First-principles data

SnInSb (I4mm), constrained to the InSnBi lattice by PBEsol → density of states N(E) averaged over approximately EF ± 0.2 eV 0.545 states/eV per atom, stiffness matrix element C11 8.95 GPa, stiffness matrix element C12 45.37 GPa, stiffness matrix element C13 33.11 GPa, stiffness matrix element C33 24.03 GPa, stiffness matrix element C44 19.54 GPa
TlHgAsSe (R3m) by PET-OMAD-S (machine-learned potential) → formation enthalpy -0.04 eV atom⁻¹